{"formula": "MgCu2SnSe4(100)", "sg": "C2/m, #12", "case": "film thickness 12.6 Å", "xc": "PBE", "surface energy [J/m²]": 0.3}